First-principles data

With LAK on r²SCAN geometries, we obtain for an O atom (bonded to 3 In and 1 Zn; 2.65 Å from the defect) at interstitial H (charge +1; as a hydroxyl; nearest metals Zn at 2.2 Å, In at 2.5 Å, In at 2.6 Å, Ga at 2.6 Å and In at 2.7 Å) in InGaZnO₄ (amorphous) (remark: such values missed their lab check; a learned potential made the glass) a quadrupole coupling C_Q of ¹⁷O of -1.76 MHz.